DFT results

oxygen-vacancy–fluorine complex near the interface of an amorphous La₂O₃ film on amorphous SiO₂, 0.3 Å into the a-SiO₂ from interface 1; TASK (remark: one site in one model; a metastable level in HSE06; includes a wider rearrangement of the stack; its depth differs with its charge; the same calculation in HSE06 missed its lab check); transition level above valence band of amorphous La2O3 (0/-1): 2.64 eV
oxygen vacancy (V_O) close to the interface between amorphous La₂O₃ and amorphous HfO₂, a-HfO₂ side, 3.2 Å from interface 2, site with 3 Hf nearest neighbors; TASK (remark: one site in one model; a metastable level in HSE06; not converged with the cell's size; a lower structure may be missing; the same calculation in HSE06 missed its lab check); transition level above valence band of amorphous La2O3 (+2/+1): 3.02 eV